Calculated properties

ωB97X-D3(BJ) predicts that the gas-phase formation of Mo(CH2CHCH2)3(NH2NH) and CH3CHCH2 from Mo(CH2CHCH2)4 and N2H4 by protonolysis has a first reactant's reacting Mo–C bond length of 2.29 Å, a first-reactant Mayer bond order for the Mo–C bond that undergoes reaction of 1.93, a Hirshfeld partial charge on the Mo atom of the first reactant of 0.48 e, a length of the hydrogen–nitrogen bond that reacts in the second reactant of 1.02 Å and a Mayer bond order of the reacting H-N bond in the second reactant of 0.99.